With rVV10, we obtain for monoclinic C16H6Cl2N4 in No. 14 (under 1 GPa) (remark: without LO-TO splitting) a maximum zone-center phonon frequency (no LO-TO splitting) of 3128 cm-1. Calculations on tetragonal CoGaNi6 in No. 123 with MACE-MPA-0 (machine-learned potential) (remark: without LO-TO splitting) yield a maximum zone-center phonon frequency (no LO-TO splitting) of 260 cm-1. With MACE-MPA-0 (machine-learned potential), we obtain for rhombohedral Br6KMo in No. 166 (remark: doubtful: it relaxed to a cell whose proportions differ from the given one's by over 8%; without LO-TO splitting) a maximum zone-center phonon frequency (no LO-TO splitting) of 216 cm-1. With MACE-MPA-0 (machine-learned potential), we obtain for tetragonal Hf4LiRu5 in No. 123 (remark: without LO-TO splitting) a maximum zone-center phonon frequency (no LO-TO splitting) of 451 cm-1. With r²SCAN, we obtain for Cu4InAl in C2/m (remark: without LO-TO splitting) a maximum zone-center phonon frequency (no LO-TO splitting) of 293 cm-1. With SevenNet-0 (machine-learned potential), we obtain for rhombohedral BaHf2O6Sr in No. 160 (remark: without LO-TO splitting) a maximum zone-center phonon frequency (no LO-TO splitting) of 809 cm-1. Calculations on tetragonal Ag3Hf5 in No. 123 with PET-OMat-S (machine-learned potential) (remark: without LO-TO splitting) yield a maximum zone-center phonon frequency (no LO-TO splitting) of 155 cm-1. Calculations on Ga3AlN3P in Pm with PET-MAD-S 1.6 (machine-learned potential) (remark: without LO-TO splitting) yield a maximum zone-center phonon frequency (no LO-TO splitting) of 655 cm-1. Calculations on monoclinic Na2S4SiZn in No. 7 with PET-MAD-S 1.6 (machine-learned potential) (remark: without LO-TO splitting) yield a maximum zone-center phonon frequency (no LO-TO splitting) of 543 cm-1. Calculations on tetragonal Ca2Pt4Si3Ta in No. 115 with PBEsol (remark: without LO-TO splitting) yield a maximum zone-center phonon frequency (no LO-TO splitting) of 368 cm-1. With MACE-MPA-0 (machine-learned potential), we obtain for CaNb2S6 in C2/m (remark: without LO-TO splitting) a maximum zone-center phonon frequency (no LO-TO splitting) of 408 cm-1. Calculations on tetragonal CaKO6Ti2 in No. 123 with SevenNet-0 (machine-learned potential) (remark: without LO-TO splitting) yield a maximum zone-center phonon frequency (no LO-TO splitting) of 732 cm-1.